First-principles data

Ga4Al2N4SbP in Cm
functional: HSE06
ΔE_f: -0.34 eV per atom

ScAu5Si in P4/mmm
functional: LDA
mean atomic volume: 17.3 Å³/atom

trigonal barium disilicide in P-3m1, under 1 GPa pressure
functional: r²SCAN
ΔV/V_0: -1.806 %

LaAuGa6 in P4/mmm, biaxially strained by -2% in the (100) plane
functional: r²SCAN
remark: without LO-TO splitting
top zone-centre optical mode: 259 cm-1